ordered MoS$_{1.5}$Se$_{0.5}$, freestanding sheet | HSEsol (remark: doubtful) | electron affinity: 4.4 eV
indium sulfide InS, freestanding sheet, keeping the InSe lattice | PBEsol | electron affinity: 4.9 eV